r2SCAN meta-GGA run on AgCu4Sr2Ge3 (space group P-4m2) finished: density of states at the Fermi level = 0.36 per eV per atom